Formula  System  Theory  Remark  Result
amorphous phase of AlN  reaction Al-N + NH3 → Al-NH2 + H-N of one molecule with one Al-N bond, at one 1.9 Å bond picked as typical, with the attacked Al bonded to 4 N, and the leaving N to 4 Al at angles of 112°, 116° and 121° to the bond, with the molecule beside it, before it reacts  r2SCAN+rVV10  a learned potential made the glass; other bonds change too  leaving-group distance d(Al–N_lg) at the attacked Al 4.22 Å; d(Al–N) between the attacked atom and the N from the molecule 1.84 Å; distance between the N of the molecule and the transferred H 1.05 Å; N(leaving)–H(transferred) distance 1.56 Å
elementary step AlH$_{2}$* + * → AlH* + H* on Pt(111)  -  harmonic transition-state theory on RPBE//rev-vdW-DF2  -  common logarithm of the rate constant of the back reaction in s⁻¹ per site, at 300 °C and unit coverages 7.4
α-aluminium oxide  C on the Al site complexed with Cl on the O site, charge +2, C1 symmetry, local vibrational mode: the 2nd highest of 3  RPBE at r2SCAN's lattice  its lab check passed, but had no case like this  harmonic frequency 1414 1/cm
non-crystalline In–Ga–Zn oxide with [In]:[Ga]:[Zn] = 2:1:3  H on metal at an O vacancy holding two H (charge 0)  HSE06 on r2SCAN geometries  such values missed their lab check, which had only other elements; a learned potential made the glass  mean magnitude of the ²H quadrupolar coupling constant C_Q over 4 sites 0.071 MHz; ²H quadrupole coupling e²qQ/h (C_Q), smallest magnitude among 4 sites 0.034 MHz; highest absolute value of C_Q(²H) across 4 sites 0.091 MHz; 1σ variation over 4 sites in the unsigned ²H NMR quadrupolar coupling C_Q 0.026 MHz